TiVGeC (space group P6₃mc) by DFT (r2SCAN) -> absorption cross section per particle volume (C_abs/V) for a small sphere immersed in water, 400 to 700 nm 13 μm²/μm³, absorption cross section per particle volume (C_abs/V) for a small sphere immersed in water, 700 to 1350 nm 6.1 μm²/μm³
Sr₂Au₃Zn (space group Fmmm) by DFT (r2SCAN) -> absorption cross section per particle volume (C_abs/V) for a small sphere immersed in water, 400 to 700 nm 26 μm²/μm³, absorption cross section per particle volume (C_abs/V) for a small sphere immersed in water, 700 to 1350 nm 13 μm²/μm³
Ni₆Ge₂P (space group P6̄2m) by DFT (r2SCAN) -> absorption cross section per particle volume (C_abs/V) for a small sphere immersed in water, 400 to 700 nm 17 μm²/μm³, absorption cross section per particle volume (C_abs/V) for a small sphere immersed in water, 700 to 1350 nm 3.5 μm²/μm³
Mg3Pd7 (space group C2/m) by DFT (r2SCAN) -> absorption cross section per particle volume (C_abs/V) for a small sphere immersed in water, 400 to 700 nm 19 μm²/μm³, absorption cross section per particle volume (C_abs/V) for a small sphere immersed in water, 700 to 1350 nm 5.4 μm²/μm³
YRh₅P₂ (space group Immm) by DFT (r2SCAN) -> absorption cross section per particle volume (C_abs/V) for a small sphere immersed in water, 400 to 700 nm 14 μm²/μm³, absorption cross section per particle volume (C_abs/V) for a small sphere immersed in water, 700 to 1350 nm 4.0 μm²/μm³
ordered Rb₀.₅K₀.₅PbBi (space group Imm2) by r2SCAN+rVV10 -> absorption cross section per particle volume (C_abs/V) for a small sphere immersed in water, 400 to 700 nm 33 μm²/μm³, absorption cross section per particle volume (C_abs/V) for a small sphere immersed in water, 700 to 1350 nm 3.0 μm²/μm³
Zr₄NiZn (space group I422) by DFT (r2SCAN) -> absorption cross section per particle volume (C_abs/V) for a small sphere immersed in water, 400 to 700 nm 16 μm²/μm³, absorption cross section per particle volume (C_abs/V) for a small sphere immersed in water, 700 to 1350 nm 4.0 μm²/μm³
ThMoB₄ (space group Cmmm) by DFT (r2SCAN) -> absorption cross section per particle volume (C_abs/V) for a small sphere immersed in water, 400 to 700 nm 10 μm²/μm³, absorption cross section per particle volume (C_abs/V) for a small sphere immersed in water, 700 to 1350 nm 4.7 μm²/μm³